Relaxed structures from a DFT study of Si on Al's site at the As core of the 90° Shockley partial in AlAs (F-43m)

They can include metastable forms and reference structures, such as a clean host or a free molecule. Learned potentials proposed many of the starting structures, and made any amorphous part.

The defect in the dipole's cell (Al287As288Si, charge -2, net moment 1 μB), relaxed in r2SCAN:
576
Lattice="19.6482 -19.728 0.0167 22.0094 19.728 -0.0284 0 0 16.0645" pbc="T T T"
As 20.428 -16.856 0.012
Al 22.724 -16.023 0.014
As 15.652 -13.599 0.01
Al 17.978 -12.759 0.01
As 10.983 -10.299 0.016
As 17.968 -10.29 0.007
Al 20.292 -9.46 0.004
As 20.339 -6.997 0.004
Al 22.66 -6.16 -0.001
Al 29.535 -6.215 0.004
Al 8.616 -6.129 0.015
As 36.269 -3.787 -0.004
As 8.524 -3.671 0.018
As 22.788 -3.701 0
Al 3.823 -2.859 0.01
Al 18.214 -2.879 -0.001
As 25.401 -0.405 -0.008
As 38.266 -0.433 0.003
Al 1.114 0.416 0.013
Al 7.938 0.406 0.037
As 21.184 2.871 -0.006
As 28.151 2.871 0.005
Al 23.514 3.71 -0.003
Al 16.684 3.752 -0.005
As 30.618 6.118 0.024
As 16.752 6.194 -0.001
As 23.629 6.172 -0.004
Al 32.971 6.924 -0.003
Al 19.049 6.998 -0.005
Al 25.96 6.993 0.001
As 19.07 9.449 -0.003
As 25.997 9.459 -0.004
Al 14.457 10.218 0.009
Al 21.371 10.281 -0.011
Al 28.327 10.281 0.004
As 14.43 12.659 0.042
As 21.332 12.739 -0.014
As 28.302 12.748 -0.009
Al 16.712 13.478 -0.01
Al 23.638 13.57 -0.016
As 23.524 16.027 -0.024
Al 31.901 -2.947 0.093
As 3.453 -0.413 0.071
Al 35.893 0.274 0.081
Al 30.552 3.629 0.053
As 32.174 -0.559 0.184
Al 13.974 0.614 0.252
Al 11.65 0.608 1.362
As 12.262 -3.584 1.859
As 10.962 2.935 1.92
As 16.962 -16.856 2.012
Al 19.271 -16.024 2.018
As 19.166 -13.564 2.015
As 26.064 -13.518 1.989
Al 14.46 -12.789 2.019
Al 21.476 -12.739 2.013
As 14.471 -10.298 2.012
As 21.45 -10.279 2.01
As 28.34 -10.265 1.99
Al 16.806 -9.462 2.016
Al 30.657 -9.505 1.999
Al 9.83 -9.416 2.027
Al 23.757 -9.443 2.008
As 30.654 -7.075 1.998
As 16.856 -6.99 2.02
As 23.793 -6.988 2.006
As 9.845 -6.917 2.02
Al 19.194 -6.168 2.014
Al 26.105 -6.172 1.999
Al 12.195 -6.072 1.951
As 5.039 -3.666 2.026
As 19.329 -3.705 2.022
As 26.21 -3.716 1.992
Al 21.67 -2.865 2.01
Al 28.523 -2.908 1.983
Al 35.139 -2.863 2.037
Al 14.706 -2.825 1.986
As 28.789 -0.455 1.951
As 34.7 -0.49 2.024
As 21.965 -0.411 2.018
Al 17.542 0.4 2.033
Al 24.297 0.439 1.997
Al 39.376 0.422 1.995
As 4.224 2.873 2.002
As 17.76 2.861 2.004
As 24.657 2.888 2.012
Al 34.187 3.516 2.002
Al 20.062 3.699 2.009
Al 27.023 3.701 2.023
Al 6.486 3.761 1.964
Al 13.229 3.797 1.967
As 34.141 6.039 1.996
As 13.29 6.234 1.997
As 20.175 6.159 2.004
As 27.122 6.17 2.015
Al 8.712 7.023 1.954
Al 15.601 6.986 2.004
Al 22.484 6.999 2.004
Al 29.476 6.962 2.039
As 15.613 9.429 2.012
As 22.523 9.462 2.001
As 29.51 9.452 2.014
Al 17.908 10.255 2.001
Al 24.839 10.295 2.002
As 17.876 12.708 2.001
As 24.815 12.759 1.997
Al 20.165 13.549 1.993
Al 27.136 13.598 2
As 20.043 16.001 1.978
Al 22.331 16.849 1.98
As 22.041 19.304 1.994
Al 32.936 -6.244 2.07
As 32.908 -3.81 2.134
Al 7.365 -2.79 2.059
As 15.267 -0.428 2.063
Al 4.656 0.428 2.055
As 31.746 2.747 2.066
As 7.036 -0.34 2.179
Al 31.137 0.321 2.197
As 11.791 -0.391 3.675
Al 11.205 -2.765 3.928
Al 27.717 0.407 3.933
Al 35.952 0.39 3.88
Al 9.859 3.791 3.949
As 20.436 -16.851 4.029
Al 22.736 -16.023 4.03
As 15.682 -13.566 4.023
As 22.627 -13.565 4.022
Al 18.003 -12.742 4.024
Al 24.925 -12.736 4.013
As 10.991 -10.292 4.028
As 17.983 -10.278 4.021
As 24.887 -10.284 4.013
Al 20.304 -9.454 4.019
Al 27.191 -9.481 4.003
Al 13.315 -9.416 4.012
As 20.35 -6.994 4.018
As 27.194 -7.043 4.008
As 13.34 -6.922 3.993
Al 29.511 -6.315 4.004
Al 22.668 -6.157 4.014
Al 15.7 -6.132 4.027
Al 8.69 -6.012 4.031
As 29.512 -3.902 3.981
As 36.311 -3.766 4.003
As 15.804 -3.664 4.039
As 22.8 -3.7 4.012
As 8.719 -3.494 4.04
Al 3.8 -2.868 4.024
Al 18.188 -2.861 4.029
Al 25.123 -2.869 4.002
As 3.47 -0.415 4.023
As 25.398 -0.415 4.002
As 38.295 -0.422 4
Al 1.152 0.426 4.013
Al 14.087 0.388 4.037
As 28.202 2.843 4.026
As 35.479 2.837 4.005
As 14.315 2.863 3.962
As 21.19 2.876 4.02
As 7.558 3.019 4
Al 16.615 3.68 4.002
Al 23.517 3.719 4.017
Al 37.792 3.697 3.993
As 16.718 6.139 4.008
As 9.854 6.237 3.957
As 23.637 6.184 4.013
Al 32.989 6.936 4.003
Al 12.153 7.024 4.001
Al 19.02 6.971 4.007
Al 25.968 7.015 4.015
As 19.054 9.428 4.004
As 12.151 9.46 4.006
As 26.018 9.487 4.01
Al 14.463 10.227 4.018
Al 21.355 10.27 4.006
Al 28.353 10.327 4.012
As 14.451 12.662 4.032
As 21.322 12.729 4.001
As 28.362 12.815 4.004
Al 16.728 13.518 4.01
Al 23.626 13.563 4.002
As 23.507 16.019 3.992
Al 18.912 16.853 3.994
As 18.554 -0.416 4.093
Al 20.888 0.421 4.054
Al 30.634 3.584 4.082
As 30.645 6.086 4.051
Al 31.741 -3.026 4.155
Al 8.048 0.62 4.273
As 31.261 -0.609 4.611
Al 10.368 0.606 5.383
As 28.972 -0.591 5.782
As 34.935 -0.466 5.89
As 10.973 2.943 5.936
As 16.967 -16.849 6.041
Al 19.279 -16.023 6.043
As 19.169 -13.561 6.036
As 26.06 -13.517 6.038
Al 14.51 -12.734 6.031
Al 21.479 -12.74 6.033
As 14.494 -10.259 6.019
As 21.45 -10.279 6.029
As 28.34 -10.266 6.013
Al 30.651 -9.486 6.033
Al 9.832 -9.415 6.035
Al 16.827 -9.445 6.028
Al 23.756 -9.447 6.02
As 16.875 -6.982 6.023
As 23.79 -6.992 6.023
As 30.651 -7.049 6.035
As 9.845 -6.917 6.036
Al 19.212 -6.162 6.027
Al 26.103 -6.191 6.019
Al 12.193 -6.07 6.022
As 5.01 -3.694 6.028
As 19.353 -3.705 6.024
As 26.193 -3.74 6.017
As 12.252 -3.58 6.023
Al 28.512 -3.003 5.985
Al 21.696 -2.865 6.028
Al 35.165 -2.927 6.003
Al 7.326 -2.808 6.032
As 22.036 -0.416 6.039
Al 24.36 0.439 6.026
Al 39.399 0.432 5.996
As 4.21 2.88 6.032
As 17.731 2.861 6.018
As 24.67 2.892 6.02
Al 13.26 3.731 5.979
Al 20.044 3.696 6.019
Al 27.031 3.705 6.008
Al 34.293 3.677 6.027
Al 6.482 3.761 6.034
As 34.197 6.15 6.018
As 13.284 6.185 5.997
As 20.162 6.159 6.018
As 27.127 6.174 6.019
Al 8.713 7.017 5.978
Al 15.59 6.97 6.013
Al 22.475 6.996 6.017
Al 29.477 6.98 6.03
As 15.611 9.415 6.018
As 22.514 9.458 6.016
As 29.509 9.464 6.019
Al 17.909 10.24 6.012
Al 24.831 10.287 6.015
As 17.886 12.687 6.004
As 24.801 12.748 6.011
Al 20.169 13.551 6.011
Al 27.122 13.579 6.006
As 20.067 16.007 6.002
Al 22.349 16.857 6.009
As 22.083 19.318 6.012
Al 32.958 -6.284 6.057
As 32.942 -3.853 6.094
Al 14.665 -2.8 6.066
As 6.759 -0.407 6.107
Al 4.486 0.418 6.074
Al 17.363 0.413 6.083
As 31.956 2.815 6.104
As 14.979 -0.352 6.19
Al 32.68 0.426 6.308
As 10.226 -0.406 7.681
Al 10.842 -2.788 7.937
Al 27.988 0.419 7.937
Al 36.002 0.389 7.882
As 15.677 -13.565 8.047
As 22.63 -13.556 8.045
Al 18.001 -12.74 8.047
Al 24.919 -12.691 8.033
As 17.982 -10.273 8.042
As 24.901 -10.241 8.032
Al 13.326 -9.438 8.033
Al 20.305 -9.449 8.04
Al 27.212 -9.438 8.021
As 13.372 -6.961 8.009
As 20.355 -6.985 8.04
As 27.241 -6.986 8.03
Al 15.723 -6.154 8.034
Al 22.678 -6.151 8.037
Al 29.553 -6.191 8.041
Al 8.616 -6.128 8.047
As 36.312 -3.808 8.005
As 15.858 -3.696 8.029
As 22.824 -3.689 8.037
As 29.626 -3.732 8.036
Al 18.221 -2.874 8.036
Al 25.158 -2.852 8.031
As 18.581 -0.429 8.03
As 25.583 -0.406 7.967
As 38.31 -0.436 7.997
Al 20.903 0.421 8.026
As 35.471 2.822 8.043
As 7.624 2.883 8.014
As 21.184 2.876 8.025
As 28.241 2.87 7.988
As 14.395 3.015 8.014
Al 23.514 3.715 8.021
Al 37.791 3.695 8.031
Al 9.877 3.774 7.952
Al 16.678 3.757 8.027
As 30.647 6.125 8.031
As 9.849 6.219 7.982
As 16.748 6.198 8.026
As 23.628 6.177 8.024
Al 12.154 6.995 8.007
Al 19.043 7.006 8.028
Al 25.959 6.996 8.024
Al 32.992 6.954 8.03
As 12.15 9.435 8.017
As 19.064 9.458 8.028
As 25.997 9.461 8.023
Al 14.462 10.205 8.027
Al 21.365 10.286 8.026
Al 28.326 10.287 8.026
As 14.449 12.639 8.042
As 21.328 12.743 8.025
As 28.301 12.752 8.019
Al 16.732 13.479 8.006
Al 23.634 13.572 8.023
As 23.519 16.028 8.025
Al 18.907 16.832 8.008
As 20.429 -16.851 8.06
Al 22.727 -16.019 8.055
As 10.992 -10.277 8.051
As 8.523 -3.67 8.052
Al 3.82 -2.86 8.053
As 3.465 -0.412 8.125
Al 1.134 0.422 8.084
Al 7.937 0.407 8.074
Al 30.645 3.638 8.061
Al 31.958 -3.016 8.156
Al 13.969 0.615 8.286
As 32.522 -0.616 8.558
Al 11.647 0.608 9.396
As 34.803 -0.639 9.734
As 12.263 -3.582 9.892
As 26.064 -13.514 10.025
As 14.474 -10.295 10.048
As 21.456 -10.274 10.046
As 28.336 -10.26 10.028
Al 30.646 -9.496 10.039
Al 23.765 -9.434 10.045
As 30.64 -7.061 10.048
As 23.812 -6.976 10.043
Al 19.202 -6.163 10.048
Al 26.125 -6.151 10.04
Al 12.196 -6.069 9.986
As 26.254 -3.693 10.043
Al 35.153 -3.055 10.012
Al 21.692 -2.858 10.04
Al 14.706 -2.823 10.019
As 22.037 -0.407 10.027
As 28.904 -0.432 10.017
Al 24.402 0.427 9.988
Al 39.308 0.412 10.049
As 4.228 2.875 10.04
As 10.961 2.935 9.953
As 17.759 2.867 10.035
As 24.679 2.883 10.015
Al 20.061 3.705 10.038
Al 27.043 3.688 10.012
Al 6.488 3.764 9.999
Al 13.227 3.796 10.001
As 34.144 6.053 10.035
As 13.29 6.232 10.031
As 20.173 6.165 10.035
As 27.13 6.161 10.022
Al 8.711 7.027 9.989
Al 15.601 6.983 10.036
Al 22.484 7 10.035
Al 29.476 6.979 10.039
As 15.614 9.423 10.04
As 22.521 9.462 10.033
As 29.509 9.463 10.032
Al 17.906 10.254 10.039
Al 24.84 10.293 10.033
As 17.87 12.71 10.038
As 24.814 12.757 10.032
Al 20.16 13.551 10.034
Al 27.136 13.596 10.034
As 20.028 16.005 10.038
Al 22.319 16.853 10.031
As 21.994 19.305 10.039
As 16.955 -16.861 10.07
Al 19.268 -16.024 10.068
As 19.164 -13.564 10.056
Al 14.464 -12.785 10.057
Al 21.476 -12.736 10.052
Al 16.809 -9.459 10.051
Al 9.832 -9.411 10.063
As 16.862 -6.986 10.054
As 9.846 -6.914 10.054
Al 32.954 -6.344 10.084
As 5.04 -3.668 10.064
As 19.346 -3.699 10.053
Al 28.577 -2.882 10.062
Al 7.365 -2.791 10.095
As 15.265 -0.426 10.095
Al 4.66 0.429 10.105
Al 17.539 0.405 10.064
As 31.728 2.812 10.109
Al 34.161 3.538 10.055
As 32.931 -3.94 10.16
As 7.038 -0.34 10.218
Al 31.212 0.386 10.337
As 11.792 -0.391 11.709
Al 24.931 -12.719 12.048
As 24.905 -10.262 12.049
Al 13.311 -9.422 12.049
Al 27.209 -9.44 12.04
As 27.237 -6.989 12.049
As 13.34 -6.926 12.027
Al 22.671 -6.155 12.047
As 22.814 -3.696 12.044
Al 25.141 -2.855 12.045
Al 11.206 -2.765 11.961
As 25.451 -0.404 12.027
As 38.067 -0.43 11.979
Al 35.559 0.241 11.996
Al 27.787 0.431 12.025
As 14.317 2.862 11.994
As 21.199 2.874 12.039
As 28.166 2.878 12.044
As 7.562 3.018 12.032
Al 37.716 3.622 12.041
Al 16.616 3.683 12.035
Al 23.53 3.709 12.031
Al 9.861 3.79 11.983
As 16.719 6.142 12.043
As 9.854 6.236 11.989
As 23.644 6.176 12.036
Al 32.978 6.928 12.048
Al 12.151 7.02 12.034
Al 19.022 6.97 12.042
Al 25.976 7.003 12.034
As 19.053 9.428 12.042
As 12.147 9.455 12.037
As 26.022 9.477 12.036
Al 21.356 10.268 12.041
Al 28.354 10.322 12.041
As 21.32 12.727 12.039
As 28.364 12.809 12.035
Al 23.625 13.561 12.037
As 23.505 16.017 12.032
Al 18.882 16.877 12.044
As 20.441 -16.852 12.067
Al 22.74 -16.017 12.066
As 15.64 -13.625 12.061
As 22.632 -13.557 12.057
Al 17.969 -12.773 12.061
As 10.99 -10.297 12.065
As 17.969 -10.302 12.055
Al 20.293 -9.465 12.053
As 20.351 -7 12.05
Al 29.548 -6.198 12.056
Al 15.699 -6.135 12.059
Al 8.69 -6.014 12.065
As 29.634 -3.754 12.076
As 36.272 -3.791 12.112
As 15.805 -3.665 12.068
As 8.721 -3.496 12.072
Al 3.798 -2.869 12.061
Al 18.19 -2.86 12.054
Al 31.916 -2.882 12.127
As 3.447 -0.417 12.059
As 18.569 -0.415 12.109
Al 1.12 0.42 12.053
Al 14.087 0.388 12.069
Al 20.91 0.418 12.055
As 35.371 2.725 12.059
Al 30.556 3.672 12.105
As 30.618 6.147 12.065
Al 14.467 10.191 12.057
As 14.45 12.618 12.074
Al 16.717 13.469 12.063
As 32.348 -0.511 12.232
Al 8.055 0.62 12.308
Al 10.372 0.608 13.418
As 28.347 -10.256 14.044
As 19.341 -3.715 14.05
Al 21.681 -2.87 14.049
As 28.844 -0.425 14.045
Al 24.337 0.437 14.035
Al 39.257 0.392 13.997
As 10.977 2.943 13.969
As 17.737 2.86 14.048
As 24.656 2.889 14.05
Al 13.264 3.729 14.011
Al 20.054 3.689 14.045
As 13.287 6.182 14.028
As 20.169 6.153 14.048
Al 8.716 7.024 14.008
Al 22.483 6.986 14.045
As 22.52 9.449 14.045
Al 24.837 10.278 14.044
As 24.806 12.739 14.04
Al 20.164 13.552 14.045
Al 27.126 13.573 14.038
As 20.048 16.01 14.034
Al 22.333 16.863 14.036
As 21.99 19.316 14.023
As 16.939 -16.876 14.066
Al 19.255 -16.039 14.068
As 19.154 -13.575 14.067
As 26.064 -13.512 14.069
Al 14.45 -12.8 14.066
Al 21.468 -12.744 14.064
As 14.468 -10.308 14.05
As 21.448 -10.281 14.061
Al 16.803 -9.474 14.059
Al 30.656 -9.472 14.059
Al 9.83 -9.418 14.071
Al 23.757 -9.438 14.052
As 16.862 -7.004 14.053
As 23.799 -6.98 14.056
As 30.661 -7.031 14.064
As 9.845 -6.92 14.069
Al 32.976 -6.296 14.095
Al 19.199 -6.175 14.055
Al 26.113 -6.154 14.053
Al 12.192 -6.072 14.054
As 32.998 -3.854 14.127
As 5.016 -3.7 14.057
As 26.228 -3.698 14.057
As 12.253 -3.582 14.055
Si 35.189 -2.986 14.095
Al 28.542 -2.87 14.062
Al 7.329 -2.809 14.063
Al 14.666 -2.801 14.095
As 34.876 -0.682 14.146
As 6.759 -0.409 14.135
As 22.018 -0.421 14.053
Al 4.487 0.418 14.098
Al 17.371 0.411 14.104
As 31.698 2.779 14.111
As 4.218 2.881 14.061
Al 34.125 3.512 14.072
Al 27.01 3.712 14.054
Al 6.488 3.765 14.064
As 34.132 6.035 14.053
As 27.118 6.179 14.053
Al 15.592 6.967 14.054
Al 29.465 6.987 14.075
As 15.61 9.412 14.068
As 29.505 9.468 14.057
Al 17.909 10.233 14.053
As 17.882 12.684 14.058
As 14.986 -0.353 14.218
Al 31.223 0.313 14.176
As 10.228 -0.406 15.713
As 13.366 -6.973 16.039
Al 10.843 -2.789 15.968
Al 20.892 0.418 16.049
Al 27.733 0.428 16.022
As 35.424 2.741 16.047
As 7.626 2.883 16.044
As 14.399 3.014 16.046
Al 37.736 3.654 16.045
Al 9.879 3.775 15.983
As 9.851 6.219 16.011
Al 12.157 6.993 16.035
As 12.152 9.433 16.039
Al 18.895 16.854 16.035
As 22.627 -13.561 16.071
Al 24.916 -12.695 16.062
As 24.895 -10.247 16.061
Al 13.315 -9.454 16.061
Al 27.205 -9.447 16.051
As 27.226 -7 16.057
Al 15.716 -6.163 16.062
As 29.613 -3.777 16.052
As 15.852 -3.703 16.059
Al 25.111 -2.858 16.055
As 18.573 -0.435 16.057
